DFT results

[r2SCAN+rVV10//rev-vdW-DF2] reaction Pt(CH3)3(Cp)* → Pt(CH3)3* + (Cp)* on Pt(111) (remark: this method puts whole depositions too far uphill): ΔE of reaction with adsorbates at infinite separation = -2.70 eV